When C on O's site next to Zr on Hf's site in HfO2 (space group Pca21) (charge -1, spin 1/2, on the O site with 4 Hf at a mean 2.18 Å, about C1 symmetry, nucleus: Hf with 7 O at 2.04 to 2.25 Å, 4.22 Å from the atom with the most spin) is calculated with DD-PBE0 on HSE06 geometries (remark: this charge is never the stable one; the electron may be partly the host's own), the spin-up minus spin-down electron count in the atom's Voronoi cell is 0.004 electrons.
When MoSi2 (space group P6222) (C40 structure, in tension along [10-10], other stresses relaxed) is calculated with PBEsol (remark: treated as a metal, though r2SCAN gives it a small gap), the true stress σ at a tensile strain of 14% is 25.1 GPa, the true stress σ at a tensile strain of 15% is 25.0 GPa, the true stress σ at a tensile strain of 16.2% is 24.7 GPa and the true stress σ at a tensile strain of 17.5% is 23.7 GPa.
We ran PBEsol on r²SCAN geometries on interstitial Sb in amorphous TaC (atom relaxed after insertion at the largest voids, unweighted mean over sites) (remark: the same calculation in r2SCAN missed its lab check; a learned potential made the glass; the glass settled further at some sites; some hops end in hardly any well; single hops understate the barrier to diffusion) and found that its activation energy of the lowest-barrier elementary jump is 2.33 eV and its transition-state solution energy for the easiest hop, relative to bulk antimony is 3.66 eV.
We ran r2SCAN on Ca<sub>Ga</sub>-Be<sub>Ga</sub> in beta-Ga<sub>2</sub>O<sub>3</sub> (charge 0, on the Ga site with 4 O at 1.84 to 1.87 Å and the Ga site with 6 O at 1.94 to 2.08 Å, atom: Ca with 6 O at 2.15 to 2.43 Å, part of the defect) and found that its net Bader charge on Ca in the ground state is 1.57 e.
We ran HSE06 at r²SCAN's lattice on H<sub>i</sub>-Al<sub>Sc</sub> in cubic Sc<sub>2</sub>O<sub>3</sub> (charge +1, C1 symmetry, local vibrational mode: the 2nd highest of 3, a bend or wag of H across its bond to O) and found that its harmonic vibrational frequency is 1078 1/cm.
When a C atom (in C5H5; bonded to H and 2 C, and to Pt of the surface; one of 3 alike) of the adsorbed product of the step RuCp2 → Ru(C5H5)* + C5H5* on Pt(111)-(2×2) with 0.25 ML of O in fcc sites (adsorbate coverage of 0.94 per nm²) is calculated with r²SCAN ΔSCF on r²SCAN+rVV10 geometries (remark: its lab check passed, but had no case like this; the program warned about the relaxation's electronic state; the product may have lower forms), the C 1s binding energy (referenced to the Fermi level, calibrated to one measured line) is 283.71 eV.
When a B atom (in BCl2; bonded to 2 Cl, and to Si of the surface) of the adsorbed product of the step Si-H* + BCl3 → Si-BCl2* + HCl on Si0.5Ge0.5(100)-(2×1), with one H on each dimer atom (coverage 0.82 per nm²) is calculated with HSE06 ΔSCF on r²SCAN+rVV10 geometries (remark: its lab check passed, but had no case like this; one random arrangement of the alloy; the product may have lower forms; less sure, as electrons probably drifted into a level that the hole pulls down), the B 1s BE (vs. E<sub>vac</sub> of the adsorbate-free surface, one-point calibration to experiment) is 195.76 eV.
We ran DD-RSH-CAM on H<sub>As</sub> in Al<sub>2</sub>SbAs (space group P-4m2) (chemically ordered alloy) (remark: spin-orbit coupling matters here, and is left out; a charge may not be stable) and found that its E(0/-2) - E<sub>VBM</sub> is 1.31 eV and its E<sub>CBM</sub> - E(0/-2) is 0.11 eV.
We ran HSE06 on La<sub>Zr</sub>-Cl<sub>O</sub> in monoclinic ZrO<sub>2</sub> (charge -1, spin 1/2, on the O site with 3 Zr at a mean 2.09 Å, about C1 symmetry, nucleus: O with 4 Zr at 2.13 to 2.30 Å, 3.76 Å from the atom with the most spin) and found that its isotropic part of the ¹⁷O hyperfine tensor is -0.68 MHz, its anisotropic part b of the ¹⁷O hyperfine interaction (A∥ = a<sub>iso</sub> + 2b) is -2.17 MHz, its oxygen-17 quadrupole coupling constant (QCC) is -0.49 MHz, its asymmetry parameter η is 0.56, its spin-up minus spin-down electron count in the atom's Voronoi cell is 0.021 electrons and its site-projected net spin of p character (PAW sphere) is 0.007 electrons.
We ran rev-vdW-DF2 with HSE06 band edges on Nb<sub>Ga</sub> in gallium aluminum antimonide (GaAlSb<sub>2</sub>) (space group P-4m2) (ordered alloy, chemical potentials referenced to the elemental phases) (remark: not checked against measurements) and found that its formation energy with the Fermi level at midgap is 2.50 eV and its energetically most favorable charge state, Fermi level halfway between VBM and CBM is 0.00 e.
When gaseous Hf2(acac)2(OiPr)6 in the saturated vapor over solid Hf2(acac)2(OiPr)6 (molecular crystal, space group P-1, 1 formula unit per primitive cell, hypothetical packing copied from the Zr analogue) is calculated with r²SCAN-D4//rev-vdW-DF2 (remark: the same calculation in rev-vdW-DF2 missed its lab check on differences between like compounds; melting and decomposition are ignored; this method overstates metal-organics' vapor pressures, on average over tenfold), the mole fraction at the temperature giving a vapor pressure of 1 Torr is 1.
When Ag<sub>Ga</sub> in 3C-GaP (ground-state structure at each charge state q) is calculated with HSE06 (remark: the spin is unsure; not checked against measurements), the P<sub>min</sub> (q = 0), lowest principal value of the elastic dipole tensor P<sub>ij</sub> (P > 0 for expansion) is -0.2 eV, the P<sub>2</sub> (q = 0), elastic dipole tensor eigenvalue with P<sub>1</sub> ≤ P<sub>2</sub> ≤ P<sub>3</sub> (positive for expansion) is 0.7 eV and the largest principal value of the elastic dipole tensor in charge state 0 (positive for lattice expansion) is 7.2 eV.